First-principles data

Compound; Method; Remark; Specific heat capacity in the harmonic approximation at 100 K [J g⁻¹ K⁻¹]; Specific heat capacity in the harmonic approximation at 150 K [J g⁻¹ K⁻¹]; Specific heat capacity in the harmonic approximation at 200 K [J g⁻¹ K⁻¹]; Specific heat capacity in the harmonic approximation at 250 K [J g⁻¹ K⁻¹]; Specific heat capacity in the harmonic approximation at room temperature [J g⁻¹ K⁻¹]; Specific heat capacity in the harmonic approximation at 400 K [J g⁻¹ K⁻¹]
a-Ca70Mg5P5Zr20; DFT-r2SCAN; "a learned potential made the glass; the alloy has partly unmixed"; 0.382; 0.442; 0.469; 0.482; 0.490; 0.497